(2×1) reconstruction of clean Si(001), band of the rock of SiH3 bonded to Si (the lower in wavenumber of 2 such; one mode per cell) at the reacting site after the step Si2H6(g) → Si2H5* + H* (at the two atoms of one dimer (bare Si and bare C)), supercell cross-section 2.4 nm² by rev-vdW-DF2 (remark: not checked against measurements; the product may have lower forms) => IR intensity per cell from the dynamic dipole normal to the surface 7.0 km/mol
hydroxylated α-cristobalite SiO2(101) (single silanols, 4.9 OH/nm²), band of the Si-O stretch of OH bonded to Si (mixed with the motion of the slab's own bonds; one mode per cell) at the reacting site after the step O-HfCl3* + H2S → O-HfCl2(SH)* + HCl (earlier: HfCl4 binds at O-H and loses Cl as HCl), supercell cross-section 1.6 nm² by PBEsol (remark: not checked against measurements; the product may have lower forms; rough, from few k-points) => IR intensity per cell summed over both in-plane directions 170 km/mol